DFT results

With hybrid DFT (HSE06), we obtain for V_C near the interface of SiO2 on the 4H polytype of SiC, (1-100) face (in 4H-SiC, 3.7 Å from interface 1, site coordinated by 4 Si) (remark: one site in one model) a total spin magnetic moment (q = -2) of 0.00 Bohr magnetons and a shortest Si···Si separation across the vacancy, charge state -2 of 2.44 Å.
With hybrid DFT (HSE06), we obtain for an O vacancy near the interface of Al2O3/SiO2 on Si(001) (2.2 Å into the amorphous SiO2 from interface 3, the second interface of SiO2 with Al2O3, at a site bonded to 1 Al + 1 Si) (remark: one site in one model) a total spin magnetic moment (q = 0) of 0.00 Bohr magnetons and a shortest Si–Al separation across the vacancy, charge state 0 of 2.41 Å.
Calculations on Al on Ga's site near the interface of amorphous Al2O3 on amorphous InGaZnO4 (4.0 Å into the amorphous InGaZnO4 from interface 1, at a site bonded to 4 O) with hybrid DFT (HSE06) (remark: one site in one model) yield a total spin magnetic moment (q = 0) of 0.00 Bohr magnetons, a distance from the Al atom to its nearest bonded neighbor, O, in the 0 charge state of 1.747 Å and an atomic charge of Al in the intrinsic atomic orbital basis, charge state 0 of 1.24 e.
Calculations on oxygen vacancy with incorporated sulfur near the interface between amorphous HfO2 and the amorphous In2O3 beneath it (in the amorphous HfO2, 5.4 Å away from interface 1) with hybrid DFT (HSE06) (remark: one site in one model) yield a total spin magnetic moment (q = 0) of 0.00 Bohr magnetons, a distance from the S atom to its nearest bonded neighbor, Hf, in the 0 charge state of 2.438 Å and an atomic charge of S in the intrinsic atomic orbital basis, charge state 0 of -0.50 e.
Calculations on a Ga vacancy near the interface of a HfO2 layer on a GaN(0001) substrate (3.5-Å depth in GaN relative to interface 1, (0001) (Ga-polar) GaN face adjoining HfO2, bonded to 4 N atoms) with hybrid DFT (HSE06) (remark: one site in one model; the defect moves or rebonds away from this site) yield a total spin magnetic moment (q = +4) of 1 Bohr magnetons, a shortest N···N separation across the vacancy, charge state +4 of 1.22 Å and a peak single-atom spin from Hirshfeld population analysis, on N, in the +4 charge state of 0.34 Bohr magnetons.
Calculations on oxygen vacancy with incorporated hydrogen near the interface between amorphous HfO2 and the amorphous Al2O3 beneath it (in the amorphous HfO2, 5.5 Å away from interface 1) with hybrid DFT (HSE06) (remark: one site in one model) yield a total spin magnetic moment (q = +1) of 0.00 Bohr magnetons, a distance from the H atom to its nearest bonded neighbor, Hf, in the +1 charge state of 2.192 Å and an atomic charge of H in the intrinsic atomic orbital basis, charge state +1 of -0.37 e.
Calculations on a single Se atom on a pristine freestanding 1H-WSe2 monolayer (at the transition state for permeation) with rev-vdW-DF2 on r2SCAN+rVV10 geometries (remark: bonds of the sheet break open; new bonds form within the sheet; the top is a crossing of two spin states, not a saddle; changing places with one of the sheet's atoms may be far easier) yield a total spin magnetic moment of 2 Bohr magnetons.
Calculations on interstitial H near the Al2O3/As-terminated GaAs(001) interface (7.3 Å into the GaAs from interface 2, the lower As-terminated (001) face of GaAs against Al2O3, bonded to 1 As + 1 Ga at charge +1, bonded to 1 Ga at charge -1) with hybrid DFT (HSE06) (remark: one site in one model) yield a total spin magnetic moment (q = 0) of 1 Bohr magnetons, a distance from the H atom to its nearest bonded neighbor, As, in the 0 charge state of 1.692 Å, an atomic charge of H in the intrinsic atomic orbital basis, charge state 0 of -0.07 e and a peak single-atom spin from Hirshfeld population analysis, on As, in the 0 charge state of 0.28 Bohr magnetons.
Calculations on V_Si near the interface of a pseudomorphic Ge film on Si(001) (7.5 Å into Si from interface 1, 4-fold Si-coordinated site) with hybrid DFT (HSE06) (remark: one site in one model) yield a total spin magnetic moment (q = -1) of 1 Bohr magnetons, a shortest Si···Si separation across the vacancy, charge state -1 of 2.75 Å and a peak single-atom spin from Hirshfeld population analysis, on Si, in the -1 charge state of 0.25 Bohr magnetons.
Calculations on a V_As–O complex near the interface of Al2O3 with As-terminated In0.5Ga0.5As(001) (d = 1.1 Å into In0.5Ga0.5As, interface 1: upper As-term. In0.5Ga0.5As(001)/Al2O3) with hybrid DFT (HSE06) (remark: one site in one model) yield a total spin magnetic moment (q = +1) of 0.00 Bohr magnetons, a distance from the O atom to its nearest bonded neighbor, Al, in the +1 charge state of 1.706 Å and an atomic charge of O in the intrinsic atomic orbital basis, charge state +1 of -0.92 e.
With r2SCAN+rVV10, we obtain for one H2O molecule on free-standing graphene with a four-atom hole (one C and its three neighbours) (at the transition state for permeation) (remark: the spin state depends on the k-mesh) a total spin magnetic moment of 2 Bohr magnetons.
With hybrid DFT (HSE06), we obtain for an N vacancy near the interface of SiO2 on Si3N4 (model 2) (1.2 Å into the amorphous Si3N4 from interface 2, at a site bonded to 3 Si) (remark: one site in one model) a total spin magnetic moment (q = -1) of 0.00 Bohr magnetons and a shortest Si···Si separation across the vacancy, charge state -1 of 2.29 Å.
Calculations on a Ga vacancy near the interface of a SiO2 layer on a GaN(1-100) substrate (distance from interface 2 into GaN = 4.3 Å, 4 bonds to N) with hybrid DFT (HSE06) (remark: one site in one model) yield a total spin magnetic moment (q = 0) of 3 Bohr magnetons, a shortest N···N separation across the vacancy, charge state 0 of 3.44 Å and a peak single-atom spin from Hirshfeld population analysis, on N, in the 0 charge state of 0.74 Bohr magnetons.
With hybrid DFT (HSE06), we obtain for oxygen vacancy with incorporated nitrogen near the interface between amorphous La2O3 and the amorphous SiO2 beneath it (in the amorphous La2O3, 1.8 Å away from interface 1) (remark: one site in one model; the passivant doesn't stay bonded at the defect; its depth differs with its charge) a total spin magnetic moment (q = +4) of 1 Bohr magnetons, a distance from the N atom to its nearest bonded neighbor, O, in the +4 charge state of 1.321 Å, an atomic charge of N in the intrinsic atomic orbital basis, charge state +4 of 0.06 e and a peak single-atom spin from Hirshfeld population analysis, on N, in the +4 charge state of 0.51 Bohr magnetons.
With HSE06+D3(BJ), we obtain for an O vacancy near the interface of amorphous HfO2 on monolayer MoS2 (4.3 Å deep in the a-HfO2 layer measured from interface 2, bonded to 4 Hf) (remark: one site in one model) a total spin magnetic moment (q = +1) of 1 Bohr magnetons, a shortest Hf···Hf separation across the vacancy, charge state +1 of 3.08 Å and a peak single-atom spin from Hirshfeld population analysis, on Hf, in the +1 charge state of 0.27 Bohr magnetons.
With hybrid DFT (HSE06), we obtain for the Ni adatom on the Se side of free-standing monolayer Janus 2H-MoSSe (remark: such sites, shapes and spins missed their lab check) a M_tot (spin only, q = +1) of 1 Bohr magnetons, a nearest-neighbour Ni–Se distance in charge state +1 of 2.33 Å, a height of the Ni atom above the outermost atomic plane (q = +1) of 1.31 Å, a Bader charge on Ni (q = +1) of 0.53 e, a M_tot (spin only, q = 0) of 0.0 Bohr magnetons and a nearest-neighbour Ni–Se distance in charge state 0 of 2.20 Å.
Calculations on one F atom on suspended monolayer hexagonal BN with a tetravacancy of one N and its three bonded neighbours (at the transition state for permeation) with RPBE-D3(0) on r2SCAN+rVV10 geometries (remark: bonds of the sheet break open) yield a total spin magnetic moment of 1 Bohr magnetons.
With hybrid DFT (HSE06), we obtain for an O-vacancy defect close to the Al2O3-on-InAs(001) interface (InAs termination: In) (3.2 Å into the amorphous Al2O3 from interface 2, the lower cation-terminated (001) face of InAs against Al2O3, at a site bonded to 3 Al) (remark: one site in one model) a total spin magnetic moment (q = +2) of 0.00 Bohr magnetons and a shortest Al···Al separation across the vacancy, charge state +2 of 3.07 Å.
With hybrid DFT (HSE06), we obtain for interstitial O near the interface of Al2O3 on GaN(0001) (3.2 Å into the GaN from interface 1, the Ga face, (0001), of GaN against Al2O3, bonded to 4 Ga at charge +2, bonded to 2 Ga + 1 N at charge 0) (remark: one site in one model; the defect moves or rebonds away from this site) a total spin magnetic moment (q = +1) of 1 Bohr magnetons, a distance from the O atom to its nearest bonded neighbor, Ga, in the +1 charge state of 1.983 Å, an atomic charge of O in the intrinsic atomic orbital basis, charge state +1 of -0.71 e and a peak single-atom spin from Hirshfeld population analysis, on N, in the +1 charge state of 0.55 Bohr magnetons.
With hybrid DFT (HSE06), we obtain for O interstitial near the amorphous Al2O3/amorphous SiO2 interface (on the a-Al2O3 side, 0.9 Å from interface 2, bonds to Al: 4 at charge +2, 4 at charge -2) (remark: one site in one model; the defect moves or rebonds away from this site) a total spin magnetic moment (q = +1) of 1 Bohr magnetons, a distance from the O atom to its nearest bonded neighbor, Al, in the +1 charge state of 1.759 Å, an atomic charge of O in the intrinsic atomic orbital basis, charge state +1 of -0.86 e and a peak single-atom spin from Hirshfeld population analysis, on O, in the +1 charge state of 0.55 Bohr magnetons.
With hybrid DFT (HSE06), we obtain for a normal Si-Si bond with an extra F atom near the interface of SiO2 on the (001) face of Si0.75Ge0.25 strained to Si (1.5 Å deep in Si0.75Ge0.25, measured from interface 1) (remark: one site in one model; the passivant doesn't stay bonded at the defect; the defect moves or rebonds away from this site; its depth differs with its charge) a total spin magnetic moment (q = 0) of 1 Bohr magnetons, a distance from the F atom to its nearest bonded neighbor, Si, in the 0 charge state of 1.593 Å, an atomic charge of F in the intrinsic atomic orbital basis, charge state 0 of -0.54 e and a peak single-atom spin from Hirshfeld population analysis, on Ge, in the 0 charge state of 0.52 Bohr magnetons.
Calculations on O_i near the o-Hf0.5Zr0.5O2(100)/a-Al2O3 interface (0.6 Å into the orthorhombic Hf0.5Zr0.5O2 from interface 1, bonded to 1 Hf + 1 O + 1 Zr at charge 0, bonded to 2 Al + 1 Hf + 1 Zr at charge -2) with hybrid DFT (HSE06) (remark: one site in one model) yield a total spin magnetic moment (q = 0) of 0.00 Bohr magnetons, a closest-neighbor bond length of the O atom, to another O, charge state 0 of 1.394 Å and an atomic charge of O in the intrinsic atomic orbital basis, charge state 0 of -0.35 e.
With hybrid DFT (HSE06), we obtain for C substituting for O, with H added, near the a-HfO2/a-InGa3Zn2O8 interface (in the amorphous HfO2, 0.1 Å away from interface 1) (remark: one site in one model; the passivant doesn't stay bonded at the defect) a total spin magnetic moment (q = +7) of 0.00 Bohr magnetons.
With hybrid DFT (HSE06), we obtain for O-vacancy defect near the interface of an amorphous Y2O3 film on amorphous SiO2 (4.3 Å deep in the a-SiO2 layer measured from interface 1, bonded to 2 Si) (remark: one site in one model) a total spin magnetic moment (q = +2) of 0.00 Bohr magnetons and a shortest Si···Si separation across the vacancy, charge state +2 of 4.46 Å.
With hybrid DFT (HSE06), we obtain for Ge on Si's site near the interface of SiO2 on Si0.5Ge0.5(001) strained to Si (5.8 Å deep in the a-SiO2 layer measured from interface 1, bonded to 4 O) (remark: one site in one model) a total spin magnetic moment (q = 0) of 0.00 Bohr magnetons, a distance from the Ge atom to its nearest bonded neighbor, O, in the 0 charge state of 1.726 Å and an atomic charge of Ge in the intrinsic atomic orbital basis, charge state 0 of 1.72 e.
Calculations on an O vacancy near the interface of amorphous La2O3 on amorphous HfO2 (2.2 Å into the amorphous HfO2 from interface 2, at a site bonded to 4 Hf) with hybrid DFT (HSE06) (remark: one site in one model) yield a total spin magnetic moment (q = 0) of 0.00 Bohr magnetons and a shortest Hf···Hf separation across the vacancy, charge state 0 of 3.22 Å.
Calculations on interstitial O near the interface of Si2N2O on Si(001) (0.6 Å into the Si from interface 2, bonded to 2 Si at charge 0, bonded to 2 Si at charge -2) with hybrid DFT (HSE06) (remark: one site in one model; the defect moves or rebonds away from this site) yield a total spin magnetic moment (q = 0) of 0.00 Bohr magnetons, a distance from the O atom to its nearest bonded neighbor, Si, in the 0 charge state of 1.624 Å and an atomic charge of O in the intrinsic atomic orbital basis, charge state 0 of -0.91 e.
Calculations on W substituting for Ga, with F added, near the a-HfO2/a-InGaZnO4 interface (in the amorphous InGaZnO4, 2.8 Å away from interface 1) with hybrid DFT (HSE06) (remark: one site in one model; its depth differs with its charge) yield a total spin magnetic moment (q = +2) of 0.00 Bohr magnetons.
Calculations on oxygen vacancy with incorporated hydrogen near the interface between amorphous SiO2 and the amorphous InGaZnO4 beneath it (in the amorphous InGaZnO4, 3.1 Å away from interface 2) with hybrid DFT (HSE06) (remark: one site in one model) yield a total spin magnetic moment (q = +1) of 0.00 Bohr magnetons, a distance from the H atom to its nearest bonded neighbor, Zn, in the +1 charge state of 1.789 Å and an atomic charge of H in the intrinsic atomic orbital basis, charge state +1 of -0.30 e.
With hybrid DFT (HSE06), we obtain for a regular O atom (as a self-trapping site) near the interface of amorphous HfO2 on amorphous In3GaZn2O8 (1.3 Å deep in the a-In3GaZn2O8 layer measured from interface 1, bonded to 1 Hf and 2 In) (remark: one site in one model) a total spin magnetic moment (q = +2) of 0.00 Bohr magnetons.
With hybrid DFT (HSE06), we obtain for interstitial hydrogen close to the interface between HfO2 and GaAs(110) (1.9 Å into the GaAs from interface 2, the lower (110) face of GaAs against HfO2, bonded to 1 As + 1 Ga at charge +1, bonded to 1 Ga at charge -1) (remark: one site in one model; its depth differs with its charge) a total spin magnetic moment (q = +1) of 0.00 Bohr magnetons, a distance from the H atom to its nearest bonded neighbor, As, in the +1 charge state of 1.530 Å and an atomic charge of H in the intrinsic atomic orbital basis, charge state +1 of -0.05 e.
Calculations on a V_O–N pair near the monoclinic HfO2(001)/amorphous SiO2 heterointerface (in the amorphous SiO2, 0.6 Å away from interface 1) with hybrid DFT (HSE06) (remark: one site in one model) yield a total spin magnetic moment (q = 0) of 1 Bohr magnetons, a distance from the N atom to its nearest bonded neighbor, Si, in the 0 charge state of 1.689 Å, an atomic charge of N in the intrinsic atomic orbital basis, charge state 0 of -0.74 e and a peak single-atom spin from Hirshfeld population analysis, on N, in the 0 charge state of 0.72 Bohr magnetons.